Calculated properties

With r2SCAN, we obtain for Ru₃IrO₈ (C2/m) (+0.75% biaxial strain in the (001) plane) a volume of 11 Å^3/atom.